compound  space group  case  method  remark  result
amorphous In-Ga-Zn oxide (In:Ga:Zn = 5:1:6)  -  O atom (bonded to 1 In and 3 Zn at 1.93 to 2.15 Å), defect-free, quenched sample 6  r²SCAN  such values missed their lab check; a learned potential made the glass  quadrupole coupling C_Q of ¹⁷O -1.72 MHz; field-gradient asymmetry η 0.85
zircon (ZrSiO4)  -  Al-for-Si substitution, charge 0, spin 1/2, about Cs symmetry, nucleus: Zr with 8 O at 2.07 to 2.30 Å, 2.22 Å from the atom with the most spin  HSE  a lower, rearranged state exists; the isotropic part lacks core polarization  axial ⁹¹Zr hyperfine coupling b (A∥ = a + 2b) 0.61 MHz
baddeleyite (zirconia)  -  Cl-for-O substitution paired with a La-for-Zr substitution, charge -1, spin 1/2, on the O site with 3 Zr at a mean 2.09 Å, about C1 symmetry, nucleus: Zr with 6 O at 2.05 to 2.30 Å and 1 Cl at 2.49 Å, with the most spin  PBEsol on HSE06 geometries  hardly checked against measurements for such a metal; the orbital term is left out, and may be large; the isotropic part lacks core polarization  axial ⁹¹Zr hyperfine coupling b (A∥ = a + 2b) 8.60 MHz
bare (100) surface of TiC  -  ordered monolayer of the amine C4H11N (R-NH2 → RNH2*, R = butyl), packing density 3.57 molecules/nm², 1 per supercell  optB88-vdW on rev-vdW-DF2 geometries  not checked against measurements  reaction energy per molecule (from the uncoated surface and the gas, negative if favourable) -1.31 eV
m-hafnium oxide  -  Lu-for-Hf substitution paired with Cu at an interstitial site, charge -1, spin 1/2, about C1 symmetry, nucleus: O with 1 Cu at 1.96 Å, 2 Hf at 2.07 to 2.11 Å and 1 Lu at 2.22 Å, 1.96 Å from the atom with the most spin  DD-PBE0 on HSE06 geometries  this charge is never the stable one  isotropic ¹⁷O hyperfine coupling a -27.0 MHz; axial ¹⁷O hyperfine coupling b (A∥ = a + 2b) -12.3 MHz; quadrupole coupling eQVzz/h of ¹⁷O -2.38 MHz; net spin on the atom (in its Voronoi cell) 0.074 electrons
the reaction Al(C2H5)3* → Al(C2H5)2* + C2H5* on Al-terminated Al3Ta(110) precovered with 7.2 Cl per nm²  -  1.4 nm² cell  RPBE//rev-vdW-DF2  the barrier may be far too high, as the path may not begin at the reactant's lowest pose; the surface itself rearranges; counts from the reactant's rearranged layer; the top may be too high, as its layer is in a higher form than the reactant's; may include a further rebuilding of the surface; any barrier to entering the layer is left out  energy of the transition state relative to the gas-phase reactant 0.78 eV
bare Pt(111) surface  -  C atom (in CH3; bonded to 3 H, and to Pt of the surface; one of 2 alike) of reacted GaMe3 (split into CH3Ga (on Pt) and 2 × CH3 (on Pt)), 0.94 nm⁻² coverage  PBEsol ΔSCF on r2SCAN+rVV10 geometries  not checked against measurements; other products may be lower  core-level C 1s binding-energy shift (relative to C bonded to 3 H and Ga in gaseous GaMe3, after adding the adsorbate-free surface's work function) -0.81 eV
one Co atom adsorbed on two Ru monolayers grown pseudomorphically on Ir(111)  -  -  transition-state theory on r2SCAN+rVV10  not checked against measurements; the added element's arrangement is assumed  rate per path of hopping in the easiest direction (25 °C) 1.7e+08 s⁻¹; rate per path of hopping in the easiest direction (100 °C) 1.2e+09 s⁻¹; rate per path of hopping in the easiest direction (250 °C) 1.2e+10 s⁻¹; rate per path of hopping in the easiest direction (400 °C) 4.1e+10 s⁻¹
amorphous gallium zinc oxide with an atomic Ga:Zn ratio of 1:1  -  O atom (bonded to 2 Ga and 1 Zn; 2.89 Å from the defect) at an O vacancy (charge 0; the missing O was bonded to 2 Ga and 1 Zn; nearest metals Ga at 1.5 Å, Ga at 1.7 Å, Ga at 3.5 Å, Ga at 3.6 Å and Zn at 3.6 Å)  r²SCAN  such values missed their lab check; a learned potential made the glass; includes a lasting rearrangement of the glass  quadrupole coupling C_Q of ¹⁷O 4.71 MHz; field-gradient asymmetry η 0.69
ZrSi2 (zirconium disilicide)  Cmcm  Al-for-Si substitution, most favorable crystallographically distinct site, rich conditions limited only by the pure elements or spontaneous vacancies, no other intermetallics or compounds included  RPBE on r2SCAN geometries  not checked against measurements  solution energy (Zr-rich, Al from bulk Al) -0.90 eV; solution energy (Si-rich, Al from bulk Al) -0.07 eV
(11-20) 180° domain wall in wurtzite Zn0.833Be0.167O  -  armchair-type inversion domain boundary, one disorder realization with 240 sites  PBEsol on r2SCAN+rVV10 geometries  not checked against measurements  wall energy 212 mJ/m²; mean barrier for the wall to move one step, held flat 153 mJ/m²
the reaction Cu(hfac)(cod)* + O* → Cu(cod)* + CF3C(O)2CHC(CF3)O* on Cu(111)  -  cod: 1,5-cyclooctadiene, hfac: hexafluoroacetylacetonate  harmonic transition-state theory on RPBE//rev-vdW-DF2  the saddle is only one stage's, and another may be higher; DFT didn't follow the whole path  log10 of the backward rate constant in s⁻¹ (300 °C, per site at unit coverages) 10.5
amorphous In-Zn oxide (In:Zn = 1:1)  -  O atom (bonded to 3 In and 1 Zn; to 3 In without the defect; 2.74 Å from the defect) at interstitial H (charge -1; as H on metal; nearest metals In at 1.8 Å, In at 2.7 Å, Zn at 2.9 Å, In at 2.9 Å and Zn at 3.5 Å)  r²SCAN  not checked against measurements; a learned potential made the glass; the structure isn't a minimum in HSE06; usually not the lowest form at this charge; without the cell's charged background, about 0.2 eV higher per unit of positive charge; with the core hole its sign may differ  initial-state O 1s binding-energy shift (relative to its element's mean in the defect-free film) -0.27 eV; initial-state O 1s binding-energy shift (relative to the same atom without the defect) -0.13 eV
near-interface Si dangling bond (three N neighbours) with an extra Cl, Si3N4 on polar-face Al0.25Ga0.75N  -  Si3N4/Al0.25Ga0.75N interface #2 (N-polar, (000-1)), 1.0 Å on the amorphous Si3N4 side  HSE  one site in one model; the site was built around H, so may be tight; a lower structure may be missing; not checked against measurements  binding energy (positive if bound) relative to a free Cl atom (charge 0 before and after) 3.73 eV; binding energy (positive if bound) relative to a free Cl atom (Fermi level at the VBM of Al0.25Ga0.75N) 0.50 eV; binding energy (positive if bound) relative to a free Cl atom (Fermi level at mid-gap of Al0.25Ga0.75N) 2.36 eV; binding energy (positive if bound) relative to a free Cl atom (Fermi level at the CBM of Al0.25Ga0.75N) 3.45 eV
Si-O hydrolysis in Si(NH2)2(OH)-OSiH3 (SiON cluster model, aqueous, NH3-assisted)  -  3 added explicit waters, c(etchant) = 1 mol/L, along the associative path  LC-ωPBE-D3(BJ)/SMD//B3LYP-D4  this method missed its lab check  Gibbs energy of the third intermediate relative to the separated reactants (adduct, 25 °C) -9.9 kJ/mol; Gibbs energy of the fourth transition state relative to the separated reactants (2 H transfers, 25 °C) 26.5 kJ/mol; Gibbs energy of the fourth intermediate relative to the separated reactants (adduct, 25 °C) 11.8 kJ/mol; Gibbs energy of the fifth transition state relative to the separated reactants (Si-O forms, 25 °C) 58.2 kJ/mol; Gibbs energy of the fifth intermediate relative to the separated reactants (adduct, 25 °C) -17.5 kJ/mol; Gibbs energy of the sixth transition state relative to the separated reactants (Si-O breaks, 25 °C) 49.1 kJ/mol
short-circuited Ru(0001)/ZrO2(111)/Ru(0001) capacitor with a polar Pca2_1 film  -  6 cation planes thick, hcp Ru strained to fit the film, abrupt single-domain model, polarization counted from cubic fluorite, with 1/2 H added for each outermost cation at its top interface, polarized away from the top interface, at the interface that the polarization points away from  r2SCAN+rVV10  not checked against measurements  greatest height of the film's O beyond its outermost cations 1.08 Å